Calculated properties

KMnAmWO₆ (No. 4) was studied in r2SCAN+U, where its magnetic moment equals 0.00 μB per atom.
Within r2SCAN+rVV10, KLiNp₂Te₄ (No. 63) is found to have a magnetic moment of 1.00 μB per atom.
Fe₃O₂F₄ (No. 5) was studied in r2SCAN+U, where its magnetic moment equals 0.11 μB per atom.
Ba₄S (No. 221) was studied in r2SCAN+rVV10, where its magnetic moment equals 0.00 μB per atom.
TaFeNi (Imma) was studied in r2SCAN, where its magnetic moment equals 0.00 μB per atom.
Within r2SCAN+U, Na₂Mn(PO₄)F (No. 14) is found to have a magnetic moment of 0.00 μB per atom.
Within r2SCAN, Rb₂CrTe₃O₁₂ (No. 166) is found to have a magnetic moment of 0.00 μB per atom.
Ba₂NiRh (No. 160) was studied in r2SCAN+rVV10, where its magnetic moment equals 0.16 μB per atom.
BaNiRuO₆ (No. 5) was studied in r2SCAN+U, where its magnetic moment equals 0.00 μB per atom.
Within r2SCAN+rVV10, Na₃PuI₆ (No. 5) is found to have a magnetic moment of 0.00 μB per atom.
Within r2SCAN, Eu(TeO₃)Cl (No. 62) is found to have a magnetic moment of 1.00 μB per atom.
Within r2SCAN, VFe4Ir (F-43m) is found to have a magnetic moment of 1.43 μB per atom.
Mg₃V₂Si₄O₁₄ (No. 15) was studied in r2SCAN+U, where its magnetic moment equals 0.17 μB per atom.
C₂₄H₁₈CuN₈O₂ (No. 2) was studied in r2SCAN+rVV10, where its magnetic moment equals 0.00 μB per atom.
Within r2SCAN, Na2Yb2B2TeO10 (P21/c) is found to have a magnetic moment of 0.00 μB per atom.
NaCaUCl₆ (No. 163) was studied in r2SCAN+U, where its magnetic moment equals 0.33 μB per atom.
Within r2SCAN+rVV10, VSe4I (C2/c) is found to have a magnetic moment of 0.02 μB per atom.
LaY3In4 (Pmma) was studied in r2SCAN, where its magnetic moment equals 0.04 μB per atom.
CuZnP2O7 (P21/c) was studied in r2SCAN+U, where its magnetic moment equals 0.00 μB per atom.
Sc₂TiNi₉ (No. 123) was studied in r2SCAN, where its magnetic moment equals 0.09 μB per atom.
Within r2SCAN, GdCuIn (No. 189) is found to have a magnetic moment of 2.56 μB per atom.
Within r2SCAN+rVV10, BaMnGeS₄ (No. 43) is found to have a magnetic moment of 0.00 μB per atom.
AgCu(SO4)2 (C2/m) was studied in r2SCAN, where its magnetic moment equals 0.00 μB per atom.
La₂MgAl (No. 44) was studied in r2SCAN, where its magnetic moment equals 0.06 μB per atom.